Computed values

r²SCAN predicts that BiZr2O2 (space group I4/mmm) has a 2p-projected electron count per O site in the occupied bands of 4.9 and a centroid of the occupied O 2p PDOS (EF = 0) of -6.62 eV.